First-principles data

HISS+SOC gives ZrNb2C2 in No. 71 a density of states within about 0.2 eV of the Fermi level of 0.238 states/eV per atom.
WC gives CrB-type YGe ((001)-plane biaxial strain: -0.8%) a density of states within about 0.2 eV of the Fermi level of 0.523 states/eV per atom and a mean Fermi velocity of 4.427 10⁵ m/s.
PBEsol predicts that V5Mo in No. 12 has a density of states within about 0.2 eV of the Fermi level of 1.425 states/eV per atom.
r²SCAN predicts that AgGa2Zn5 in No. 139 (remark: doubtful) has a density of states within about 0.2 eV of the Fermi level of 0.278 states/eV per atom.
HSE06 gives L12 Ni3Sn ((001)-plane biaxial strain: -1.5%) a density of states within about 0.2 eV of the Fermi level of 0.363 states/eV per atom, a mean Fermi velocity of 2.572 10⁵ m/s, an energy relative to the unstrained cell of 4.854 meV/atom and a mean in-plane stress, positive in tension of -4.237 GPa.
HISS predicts that TaNb3AsBi3 in No. 25 (-1.2% uniaxial strain parallel to [010]) has a density of states within about 0.2 eV of the Fermi level of 0.188 states/eV per atom, an energy relative to the unstrained cell of 1.253 meV/atom and a uniaxial stress, positive in tension of -1.486 GPa.
PBEsol gives Cd4SnS3Se2 in No. 44 a density of states within about 0.2 eV of the Fermi level of 0.136 states/eV per atom, a shear modulus (Hill average) of 32.74 GPa, a Young's modulus (Hill average) of 85.45 GPa, a Poisson's ratio (Hill average) of 0.305, a longitudinal speed of sound in a polycrystal of 4.275 km/s and a transverse speed of sound in a polycrystal of 2.264 km/s.
r²SCAN predicts that CdRh2Al in No. 225 has a density of states within about 0.2 eV of the Fermi level of 0.320 states/eV per atom and a mean Fermi velocity of 6.913 10⁵ m/s.